Q: What does r2SCAN give for tetragonal RuIrNi4Al2C in P4/mmm, tetragonal (uniaxial strain ε = +1.2% along [110])?
A: The electronic density of states near the Fermi level (within about 0.4 eV) is 0.596 states/eV per atom, the strain energy E_s is 1.081 meV per atom and the σ_uniaxial (tensile > 0) is 2.263 GPa.

Task: estimate the r2SCAN result for MoP2 in Cmc21 (+1.5% uniaxial strain along [100]).
Answer: average volume per atom 14.9 Å³ per atom

Task: estimate the PET-OMat-S (machine-learned potential) result for orthorhombic Sc2TaCo in Imm2, orthorhombic.
Answer: average volume per atom 18.4 Å³ per atom

Q: What does vdW-DF2 give for trigonal KIrAu3C6N6 in P312, trigonal?
A: The formation enthalpy is 0.03 eV per atom.

Task: estimate the PBEsol result for tetragonal MoMnIr2 in P4/mmm, tetragonal.
Answer: theoretical band gap 0.00 eV

Task: estimate the rigid-ion Morse (force field) result for tetragonal Li2BaSiO4 in I-42m, tetragonal.
Answer: lowest ω_opt(Γ) (< 0 if imaginary) 139.0 1/cm

Task: estimate the PBEsol result for trigonal Pd2SbTe3 in P-3m1, trigonal.
Answer: formation enthalpy -0.35 eV per atom

Q: What does PBEsol+DMFT give for tetragonal CoAuSn in I4/mmm, tetragonal?
A: The largest local d moment surviving at long times in the paramagnet is 0.480 μB, the largest equal-time local magnetic moment of any d shell is 1.478 μB and the effective mass enhancement is 1.712.

Q: What does PBEsol give for Cd2Zn2Se3Te in P3m1?
A: The Hill-averaged shear modulus G_H is 18.05 GPa, the modulus of elasticity (Hill average) is 48.62 GPa, the second-order elastic constant C11 is 74.38 GPa, the second-order elastic constant C12 is 41.21 GPa, the second-order elastic constant C13 is 36.53 GPa and the second-order elastic constant C33 is 101.1 GPa.

Task: estimate the PBEsol+DMFT result for rhombohedral PdPt2Si4 in R-3m, rhombohedral.
Answer: largest local d moment surviving at long times in the paramagnet 0.013 μB, largest equal-time local magnetic moment of any d shell 0.771 μB and effective mass enhancement 1.004

Q: What does PET-OMAD-S+D3(BJ) (machine-learned potential) give for monoclinic SBr3 in Cm, monoclinic (remark: without LO-TO splitting)?
A: The highest optical phonon frequency at Γ is 349 1/cm.

Task: estimate the WC result for orthorhombic SnIn2GeP4 in Fmm2, orthorhombic (remark: doubtful: it includes the strain energy of another functional's geometry).
Answer: formation enthalpy -0.04 eV per atom

Q: What does PBEsol give for orthorhombic Au2InSn in Pmmn, orthorhombic (geometry optimized from Pmmn)?
A: The cell length a is 4.244 Å, the unit-cell parameter b is 5.596 Å, the c-axis length is 7.432 Å, the mass density is 11.80 g/cm^3, the ⟨d_NN⟩ is 2.805 Å and the shortest interatomic distance involving Au is 2.783 Å.

Task: estimate the PBEsol result for trigonal MgCdZn4S6 in P3m1, trigonal.
Answer: average volume per atom 20.7 Å³ per atom

Q: What does HSE03 give for YTiPt6 in P4/mmm (remark: without LO-TO splitting)?
A: The highest optical phonon frequency at Γ is 235 1/cm.

Task: estimate the HSE06 result for tetragonal EuFCl in P4/nmm, tetragonal (uniaxial strain ε = +1% along [001]).
Answer: theoretical band gap 2.62 eV